Computed values

Q: What does DFT (r2SCAN) give for Fe6CoGe [No. 166]?
A: The mass density is 8.20 g/cm3, the formation energy with respect to competing phases is 20 meV/atom, the cohesive energy (E_coh) is 4.66 eV atom⁻¹ and the DOS at E_F is 0.54 per eV per atom.

Q: What does r2SCAN+rVV10 give for Cr2Mo2Te5 [P-1]?
A: The enthalpy of formation is -0.32 eV atom⁻¹.

Task: estimate the DFT (r2SCAN) result for CsAgF6 [Fm-3m].
Answer: mass density 2.65 g/cm3, formation energy with respect to competing phases 50 meV/atom and cohesive energy (E_coh) 2.56 eV atom⁻¹

Q: What does DFT (r2SCAN) give for Co2Rh4Be3Al2 [No. 139] (remark: the magnetic order is undecided)?
A: The lowest energy among non-FM spin configurations, referenced to FM is -3 meV per magnetic atom.

As measured, AsS (P21/c) has a density of 3.5 g/cm³.
Q: What does r2SCAN+rVV10 give for AsS [No. 12]?
A: The mass density is 3.65 g/cm3 and the cohesive energy (E_coh) is 3.17 eV atom⁻¹.

Q: What does DFT (r2SCAN) give for ZnPtO2 [No. 92]?
A: The volume is 12.2 A^3/atom.

Task: estimate the DFT (r2SCAN) result for Y5Sb3O14 [Pm].
Answer: volume 13.5 A^3/atom

Q: What does DFT (r2SCAN) give for YMnCo2B2 [P6/mmm] (remark: the magnetic order is undecided)?
A: The total magnetic moment per atom is 0.16 Bohr magnetons per atom.

Q: What does DFT (r2SCAN) give for Rh2Pt3Zn3 [No. 10]?
A: The volume is 14.1 A^3/atom.

Q: What does AFQMC on cohesion (with the RPA's size correction) give for chalcopyrite BeCN2 [I-42d]?
A: The E_coh (AFQMC) is 5.68 eV atom⁻¹ and the proportion of the cohesion energy arising from correlation effects is 38 %.

Task: estimate the DFT (r2SCAN) result for Ta2NbO8 [P-1].
Answer: shear modulus of elasticity 77 GPa and E 201 GPa

Q: What does PBEsol+DMFT at 600 K with a fixed double counting, paramagnetic give for Co6Al19 [No. 12]?
A: The charge gap of the paramagnetic DMFT solution is 0.0 eV, the mass enhancement m*/m from DFT+DMFT is 1.13, the coefficient of the T-linear electronic heat capacity per formula unit in DMFT is 18.9 mJ/(mol K²), the DMFT local moment μ_loc (instantaneous) is 1.33 μB and the DMFT local moment m_loc on long timescales is 0.06 μB.

Task: estimate the r2SCAN+rVV10 result for AgZn2InSe4 [No. 164].
Answer: enthalpy of formation -0.60 eV atom⁻¹

Q: What does r2SCAN+rVV10 give for the Nb3O2Br2F9 (01-2) surface [No. 2] (remark: perhaps lowered by a distortion)?
A: The surface energy is 0.20 J m-2.

Q: What does r2SCAN+rVV10 give for Ag3ZrNbS5 [Cm] (remark: the magnetic order is undecided)?
A: The largest local moment is 0.12 μB, the magnetization is 0.00 T, the abs(P(E_F)) is 0.00 % and the lowest energy among non-FM spin configurations, referenced to FM is -3 meV per magnetic atom.

Task: estimate the r2SCAN+rVV10 result for NiAlAsSe [No. 156].
Answer: volume 18.8 A^3/atom